First-principles data

- a-InGaZnO4 at a low density of 5.24 g/cm³, Ga atom (bonded to 4 O; 3.27 Å from the defect) at interstitial H (charge +1; as a hydroxyl; nearest metals Ga at 2.4 Å, Zn at 2.4 Å, In at 3.1 Å, Ga at 3.3 Å and Ga at 3.3 Å): LAK on r2SCAN geometries (remark: such values missed their lab check; a learned potential made the glass) quadrupole interaction constant C_Q of the ⁷¹Ga nucleus -18.5 MHz